r2SCAN+rVV10 run on Sr2CaS3 (P-3m1), at 300 K finished: lattice thermal conductivity within one 100 nm grain (a) = 5.8 W/(m K), lattice thermal conductivity within one 100 nm grain (b) = 5.8 W/(m K), lattice thermal conductivity within one 100 nm grain (c) = 4.0 W/(m K)
r²SCAN run on EuLi₂K₅F₁₀ (Pnma), temperature: 300 K finished: lattice thermal conductivity within one 100 nm grain (a) = 0.90 W/(m K), lattice thermal conductivity within one 100 nm grain (b) = 0.97 W/(m K), lattice thermal conductivity within one 100 nm grain (c) = 1.1 W/(m K)
r²SCAN run on lithium beryllium silicate (C222₁), temperature: 600 K finished: lattice thermal conductivity within one 100 nm grain (a) = 4.7 W/(m K), lattice thermal conductivity within one 100 nm grain (b) = 5.0 W/(m K), lattice thermal conductivity within one 100 nm grain (c) = 6.4 W/(m K)
r²SCAN run on MnSrOSe (P2₁/m), temperature: 300 K finished: lattice thermal conductivity within one 100 nm grain (a) = 1.7 W/(m K), lattice thermal conductivity within one 100 nm grain (b) = 3.4 W/(m K), lattice thermal conductivity within one 100 nm grain (c) = 1.9 W/(m K)
r2SCAN+U run on MnCaGeO₄ (Pnma), temperature: 600 K finished: lattice thermal conductivity within one 100 nm grain (a) = 1.7 W/(m K), lattice thermal conductivity within one 100 nm grain (b) = 2.4 W/(m K), lattice thermal conductivity within one 100 nm grain (c) = 2.6 W/(m K)
r²SCAN run on MgZnS2 (Pmc21), at 600 K finished: lattice thermal conductivity within one 100 nm grain (a) = 4.8 W/(m K), lattice thermal conductivity within one 100 nm grain (b) = 3.1 W/(m K), lattice thermal conductivity within one 100 nm grain (c) = 3.6 W/(m K)
r2SCAN+rVV10 run on TaBa₃NaS₆ (R3̄c), temperature: 600 K finished: lattice thermal conductivity within one 100 nm grain (a) = 0.81 W/(m K), lattice thermal conductivity within one 100 nm grain (b) = 0.81 W/(m K), lattice thermal conductivity within one 100 nm grain (c) = 0.78 W/(m K)
r²SCAN run on SnMg₂SiN₄ (I4̄2m), temperature: 300 K finished: lattice thermal conductivity within one 100 nm grain (a) = 22 W/(m K), lattice thermal conductivity within one 100 nm grain (b) = 22 W/(m K), lattice thermal conductivity within one 100 nm grain (c) = 14 W/(m K)
r²SCAN run on Zn₂CdO₃ (Cc), temperature: 300 K finished: lattice thermal conductivity within one 100 nm grain (a) = 6.4 W/(m K), lattice thermal conductivity within one 100 nm grain (b) = 5.4 W/(m K), lattice thermal conductivity within one 100 nm grain (c) = 6.4 W/(m K)
r²SCAN run on Ba2Cu(BO3)2 (C2/m), at 300 K finished: lattice thermal conductivity within one 100 nm grain (a) = 1.5 W/(m K), lattice thermal conductivity within one 100 nm grain (b) = 4.1 W/(m K), lattice thermal conductivity within one 100 nm grain (c) = 2.1 W/(m K)
r²SCAN run on Y3InO6 (R-3), at 600 K finished: lattice thermal conductivity within one 100 nm grain (a) = 4.2 W/(m K), lattice thermal conductivity within one 100 nm grain (b) = 4.2 W/(m K), lattice thermal conductivity within one 100 nm grain (c) = 3.7 W/(m K)
r²SCAN run on lanthanum pentaphosphide (P2₁/m), temperature: 600 K finished: lattice thermal conductivity within one 100 nm grain (a) = 1.2 W/(m K), lattice thermal conductivity within one 100 nm grain (b) = 1.6 W/(m K), lattice thermal conductivity within one 100 nm grain (c) = 0.74 W/(m K)